ordered Sn0.125Ge0.875Se [Cm, monoclinic], +0.8% biaxial strain in the (001) plane / DFT-LDA / electron effective mass 0.20 m_e
In1 S1 Sc1 Te2, two-dimensional (2D) nanosheet / DFT (PBEsol) / lattice constant a 4.034 Å / mean distance to the nearest neighbour 2.738 Å / height between the outermost atoms 6.504 Å / shortest distance from Te to its first shell of neighbours 2.807 Å / longest distance from Te to its first shell of neighbours 3.086 Å
magnesium metasilicate [Cm, monoclinic] / DFT (PBEsol) / lattice constant b 2.813 Å / density 3.366 g/cm³ / mean distance to the nearest neighbour 1.744 Å / β of the conventional cell 105.0 ° [observed: MgSiO3 (enstatite, orthorhombic, Pbca): density 3.2 g/cm³]
Na1 Ni4 Si2 Sm1 [P-6m2, hexagonal] / DFT (PBEsol) / magnetic moment 0.7 μB/atom